Computed values

substitutional nitrogen impurity (N_O) in amorphous In-Ga-Zn-O of composition In:Ga:Zn = 1:1:4, O site with bonds to Zn (1.90, 1.91 Å) and In (2.07 Å) before defect formation, ε$_F$ at the CBM, μ = ½E(N$_2$) and ½E(O$_2$) by HISS (remark: a learned potential made the glass; not checked against measurements, and a related check on crystals missed; a single hole may be bound too weakly; one site in one model; may include the glass's own relaxation) => defect formation energy E^f[X^q] for q = 0 4.49 eV